La$_{3}$CI$_{5}$ in P-1, #2 | r2SCAN+rVV10 shifted to the HSE06 gap | long-wavelength refractive index: 2.78 | ε$_{∞}$: 7.74 | n at 589 nm: 2.49 | birefringence in the long-wavelength limit: 0.213 | birefringence value (Δn) at λ = 589 nm: 0.829 | threshold energy for direct absorption of 1 per micrometer: 0.69 eV